Calculated properties

r2SCAN+rVV10 run on film of orthorhombic NiSi (111) on rhombohedral CaGa2As2 (10-14) finished: shortest interatomic distance across the interface = 2.31 Å, interface dipole Δ = 0.934 eV
r2SCAN+rVV10 run on film of orthorhombic ScSi (001) on cubic CdSe (110) finished: shortest interatomic distance across the interface = 2.38 Å, interface dipole Δ = -0.833 eV
r2SCAN+rVV10 run on film of rutile IrO2 (101) on rhombohedral GeTe (11-20) finished: shortest interatomic distance across the interface = 1.82 Å, interface dipole Δ = 0.895 eV
r2SCAN+rVV10 run on film of orthorhombic RuB2 (110) on rhombohedral AlF3 (11-20) finished: shortest interatomic distance across the interface = 1.50 Å, interface dipole Δ = -1.77 eV
r2SCAN+rVV10 run on film of orthorhombic NiGe (001) on tetragonal Cu2CdSnS4 (001) finished: shortest interatomic distance across the interface = 2.23 Å, interface dipole Δ = -0.155 eV
r2SCAN+rVV10 run on Fm-3m Ca(111) on P63/mmc CaIn2P2(0001), fit 3 finished: shortest interatomic distance across the interface = 3.18 Å, interface dipole Δ = -1.33 eV
r2SCAN+rVV10 run on film of Heusler Co2MnGe (100) on tetragonal InGaP2 (001) [zincblende (100)], coincidence cell 3 finished: shortest interatomic distance across the interface = 2.19 Å, interface dipole Δ = -0.265 eV
r2SCAN+rVV10 run on film of cubic LaRu2 (111) on rhombohedral Sb2Te3 (0001) finished: shortest interatomic distance across the interface = 2.60 Å, interface dipole Δ = -1.74 eV
r2SCAN+rVV10 run on film of fcc Al (111) on β-Lu2Si2O7 (010), coincidence cell 3 finished: shortest interatomic distance across the interface = 1.85 Å, interface dipole Δ = 2.56 eV
r2SCAN+rVV10 run on film of fcc Ag (100) on orthorhombic CuSbS2 (001) finished: shortest interatomic distance across the interface = 2.60 Å, interface dipole Δ = 0.0270 eV
r2SCAN+rVV10 run on Fm-3m Au(111) on R-3m RbLaO2(0001) finished: shortest interatomic distance across the interface = 3.46 Å, interface dipole Δ = 3.61 eV
r2SCAN+rVV10 run on film of orthorhombic SrCO3 (101) on trigonal SiO2 (10-10) finished: shortest interatomic distance across the interface = 1.69 Å
r2SCAN+rVV10 run on Fd-3m YIr2(111) on C2/m CuNbO3(021) finished: shortest interatomic distance across the interface = 2.17 Å, interface dipole Δ = -2.46 eV
r2SCAN+rVV10 run on film of C49 ZrSi2 (010) on monoclinic As2Te3 (201) finished: shortest interatomic distance across the interface = 2.57 Å, interface dipole Δ = -1.16 eV
r2SCAN+rVV10 run on film of bcc Ta (110) on monoclinic Ta2O5 (100) finished: shortest interatomic distance across the interface = 1.98 Å, interface dipole Δ = 0.157 eV
r2SCAN+rVV10 run on film of orthorhombic VB (010) on orthorhombic PdP2O6 (010) finished: shortest interatomic distance across the interface = 1.94 Å
r2SCAN+rVV10 run on film of chalcopyrite AgInTe2 (110) on monoclinic B4C (010) finished: shortest interatomic distance across the interface = 2.17 Å, interface dipole Δ = 0.405 eV
r2SCAN+rVV10 run on film of fcc Al (110) on cubic Rb2O (110), coincidence cell 3 finished: shortest interatomic distance across the interface = 1.74 Å, interface dipole Δ = 3.31 eV
r2SCAN+rVV10 run on film of bcc K (110) on hexagonal PrBr3 (10-10) finished: shortest interatomic distance across the interface = 3.20 Å, interface dipole Δ = -1.18 eV
r2SCAN+rVV10 run on film of fcc Cu (110) on trigonal CaO2H2 (0001) finished: shortest interatomic distance across the interface = 2.10 Å, interface dipole Δ = 2.46 eV
r2SCAN+rVV10 run on film of fcc Pd (111) on trigonal MgO2H2 (0001) finished: shortest interatomic distance across the interface = 2.13 Å, interface dipole Δ = 1.26 eV
r2SCAN+rVV10 run on Fm-3m PtSn2(110) on Cm B4C(010) finished: shortest interatomic distance across the interface = 2.14 Å, interface dipole Δ = 0.0754 eV
r2SCAN+rVV10 run on film of rock-salt CdO (100) on cubic Cu3NbS4 (100) finished: shortest interatomic distance across the interface = 1.84 Å
r2SCAN+rVV10 run on Pm-3m TiRu(100) on Pbam Bi2Al4O9(010) finished: shortest interatomic distance across the interface = 1.86 Å, interface dipole Δ = 0.730 eV
r2SCAN+rVV10 run on film of hexagonal Zr5Al3C (10-11) on SiC (110) [F-43m] finished: shortest interatomic distance across the interface = 1.89 Å, interface dipole Δ = -1.56 eV
r2SCAN+rVV10 run on film of bcc Mo (110) on trigonal SiO2 (10-10) finished: shortest interatomic distance across the interface = 2.10 Å
r2SCAN+rVV10 run on film of stannite Cu2CdSnTe4 (001) on orthorhombic Zn2SnO4 (001) [spinel (100)] finished: shortest interatomic distance across the interface = 1.90 Å
r2SCAN+rVV10 run on film of tetragonal Ta2Ni (110) on orthorhombic ThS2 (001) finished: shortest interatomic distance across the interface = 2.43 Å, interface dipole Δ = 0.295 eV
r2SCAN+rVV10 run on film of monoclinic AlGa3N4 (010) [wurtzite (11-20)] on rhombohedral NdAlO3 (01-12) finished: shortest interatomic distance across the interface = 1.78 Å
r2SCAN+rVV10 run on film of cubic Co2MnSi (211) on monoclinic As2Te3 (100) finished: shortest interatomic distance across the interface = 2.24 Å, interface dipole Δ = -0.304 eV
r2SCAN+rVV10 run on film of orthorhombic ZnGeN2 (100) on 6H SiC (0001)B finished: shortest interatomic distance across the interface = 1.56 Å
r2SCAN+rVV10 run on film of fcc Al (110) on hexagonal In2Se3 (10-10) finished: shortest interatomic distance across the interface = 2.42 Å, interface dipole Δ = -0.493 eV